Simulation summary

MoNb₅N₆ in P-62m
functional: r²SCAN
V/N: 10.5 Å³/atom

Fr₂KInH₂F₄ in I4/mmm
functional: PBEsol
enthalpy of formation: -1.91 eV/atom

NbMoCuAl₅ in Pmm2
functional: vdW-DF
density of states N(E) averaged over approximately EF ± 0.2 eV: 0.336 states/eV per atom

Sr₂H₄Se₃S in Cm
functional: r2SCAN+D3(BJ)
enthalpy of formation: -0.96 eV/atom